DFT results

formula	symmetry	method	result
tetragonal N2 V1 Zr1	P4/mmm, #123	PBEsol	a-axis length 3.085 Å; unit cell dimension c 4.356 Å; density ρ 6.814 g/cm3; mean nearest-neighbor separation 2.178 Å
trigonal Mo1 N2 Zr1	P3̄m1, #164	SevenNet-l3i5 (machine-learned potential)	elastic stiffness coefficient c44 110.3 GPa; isotropic Poisson ratio (VRH) 0.380; polycrystalline longitudinal sound velocity 7.586 km/s; aggregate shear-wave velocity V_S 3.343 km/s; θ_D from elastic constants 499.0 K